First-principles data

beta-SnF₂ by r2SCAN shifted to the HSE06 gap -> photon energy at which the direct absorption coefficient reaches 1 μm⁻¹ 4.91 eV, theoretical absorption onset relative to the band gap 0.70 eV, photon energy at which the direct absorption coefficient reaches 10 μm⁻¹ 4.94 eV, direct absorption coefficient at 589 nm 0.00 per μm, maximum theoretical PV efficiency for a 0.5-micrometer-thick absorber (direct absorption only) 0.0 %
C₁₆H₈F₆ (space group No. 15) by r2SCAN+rVV10 shifted to the HSE06 gap -> photon energy at which the direct absorption coefficient reaches 1 μm⁻¹ 4.06 eV, theoretical absorption onset relative to the band gap 0.00 eV, photon energy at which the direct absorption coefficient reaches 10 μm⁻¹ 4.19 eV, direct absorption coefficient at 589 nm 0.00 per μm, maximum theoretical PV efficiency for a 0.5-micrometer-thick absorber (direct absorption only) 0.0 %
Ac2Be2SiO7 (space group P-421m) by r2SCAN shifted to the HSE06 gap -> photon energy at which the direct absorption coefficient reaches 1 μm⁻¹ 6.37 eV, theoretical absorption onset relative to the band gap 0.51 eV, photon energy at which the direct absorption coefficient reaches 10 μm⁻¹ 7.51 eV, direct absorption coefficient at 589 nm 0.00 per μm, maximum theoretical PV efficiency for a 0.5-micrometer-thick absorber (direct absorption only) 0.0 %
La₃O₄At (space group No. 123) by r2SCAN shifted to the HSE06 gap+SOC -> photon energy at which the direct absorption coefficient reaches 1 μm⁻¹ 3.55 eV, theoretical absorption onset relative to the band gap 0.26 eV, photon energy at which the direct absorption coefficient reaches 10 μm⁻¹ 4.54 eV, direct absorption coefficient at 589 nm 0.00 per μm, maximum theoretical PV efficiency for a 0.5-micrometer-thick absorber (direct absorption only) 1.0 %